Q: What does r²SCAN+rVV10 give for a NaCl-type holmium monosulfide (100)/monoclinic gallium oxide (100) stack (remark: this method failed a lab check: work of separation)?
A: The work of separation is 1.05 J/m².

Task: estimate the r²SCAN+rVV10 with HSE06 band edges result for the δ-Ni₂Si(100)/trigonal tellurium(101̄0) contact (remark: this method failed a lab check: a barrier's change between two metals on one substrate).
Answer: electron barrier 0.22 eV and hole barrier 0.19 eV

Task: estimate the r²SCAN+rVV10 result for a trigonal discandium carbide (0001)/orthorhombic germanium monosulfide (100) stack.
Answer: shortest distance across 2.53 Å and interface dipole 0.06 eV

Task: estimate the r²SCAN with HSE06 band edges result for Zr₃Rh on a-ZrO₂ (remark: a learned potential made the glass; doubtful).
Answer: hole barrier 4.149 eV

Q: What does r²SCAN give for VPt₂/silicon(111)?
A: The interface energy is -0.51 J/m².

Task: estimate the r²SCAN+rVV10 result for the zinc-blende beryllium telluride (100)/cubic copper(I) bromide (100) interface, fit 2 (remark: not checked against measurements).
Answer: valence offset (film less substrate) -0.51 eV and conduction offset (film less substrate) 0.65 eV

Task: estimate the r²SCAN with HSE06 band edges result for YSi on Si(001), with segregated S (remark: this method failed its lab check).
Answer: electron barrier 0.32 eV and hole barrier 0.80 eV

Task: estimate the HSE06 + spin-orbit coupling result for the Ga₀.₆₈₇₅In₀.₃₁₂₅As/AlP₀.₁₈₇₅As₀.₈₁₂₅ heterojunction grown on GaAs(110).
Answer: electron barrier from the first layer into the second 0.275 eV, hole barrier from the first layer into the second 0.810 eV, calculated first layer's gap 0.901 eV and calculated second layer's gap 1.986 eV

Task: estimate the r²SCAN+rVV10 result for a tetragonal molybdenum disilicide (001)/orthorhombic Si₂CN₄(100) stack.
Answer: shortest distance across 1.74 Å and interface dipole -0.30 eV

Q: What does r²SCAN+rVV10 with HSE06 band edges give for P21/c ZrO2(11-1) on P2/c MgWO4(11-1)?
A: The valence offset (film less substrate) is 0.87 eV and the conduction offset (film less substrate) is 1.26 eV.

Task: estimate the r²SCAN+rVV10 result for the cubic indium phosphide (110)/chalcopyrite copper aluminum ditelluride (110) interface, fit 3 (remark: this method missed its lab check).
Answer: valence offset (film less substrate) -0.60 eV and conduction offset (film less substrate) -1.11 eV

Task: estimate the r²SCAN+rVV10 with HSE06 band edges result for the orthorhombic Y₃Ge₄(001)/cubic germanium(111) contact (remark: this method failed a lab check: a barrier's change between two metals on one substrate).
Answer: electron barrier 0.40 eV and hole barrier 0.27 eV

Task: estimate the r²SCAN+rVV10 with HSE06 band edges result for the monoclinic yttrium tantalate (001)/tetragonal CuBSe₂(101) interface.
Answer: valence offset (film less substrate) -3.91 eV and conduction offset (film less substrate) -0.62 eV

Q: What does r²SCAN+rVV10 give for a cubic titanium nitride (100)/tetragonal molybdenum disilicide (001) stack?
A: The work of separation is 1.52 J/m², the shortest distance across is 1.85 Å and the contact potential is -1.78 eV.

Task: estimate the r²SCAN with HSE06 band edges result for nickel monosilicide/silicon(100), with Cl segregation (remark: this method failed its lab check).
Answer: electron barrier 0.59 eV and hole barrier 0.53 eV

Task: estimate the r²SCAN result for the gallium nitride/a-HfMgO₃ interface (remark: a learned potential made the glass).
Answer: insulator density 6.857 g/cm³ and insulator's optical permittivity 3.622

Task: estimate the r²SCAN+rVV10 result for a cubic niobium nitride (100)/silicon carbide (100) [F4̄3m] stack.
Answer: shortest distance across 2.11 Å and interface dipole -3.72 eV

Q: What does r²SCAN give for Ti2AlC on InGaP2(110)?
A: The interface energy is -0.32 J/m².

Q: What does r²SCAN+rVV10 with HSE06 band edges give for monolayer TiS3 on Ni(111) (remark: the sheet didn't stay whole; this method failed a lab check: a barrier's change between two contacts, against spectra)?
A: The electron barrier is 0.198 eV and the hole barrier is 0.917 eV.

Task: estimate the r²SCAN+rVV10 with HSE06 band edges result for the tetragonal tin(IV) fluoride (001)/monoclinic alumina(100) interface.
Answer: valence offset (film less substrate) -4.67 eV and conduction offset (film less substrate) -5.77 eV

Q: What does r²SCAN with HSE06 band edges give for largely disordered Mo₃Ca on a-HfO₂, with 4.5 interfacial O atoms per nm² (remark: a learned potential made the glass; doubtful)?
A: The hole barrier is 4.472 eV.

Q: What does HSE06 + spin-orbit coupling give for Al0.6875Ga0.3125As0.875Sb0.125/GaAs0.8125Sb0.1875 on GaAs(001)?
A: The electron barrier from the first layer into the second is -0.197 eV, the hole barrier from the first layer into the second is -0.440 eV, the calculated first layer's gap is 1.626 eV and the calculated second layer's gap is 0.989 eV.

Q: What does r²SCAN with HSE06 band edges give for CuGa₂/gallium nitride (0001) (remark: this method failed its lab check)?
A: The electron barrier is 1.33 eV and the hole barrier is 1.82 eV.

Q: What does r²SCAN with HSE06 band edges give for NbIr₃/O-terminated diamond(100) (remark: this method failed its lab check)?
A: The electron barrier is 3.32 eV and the hole barrier is 1.97 eV.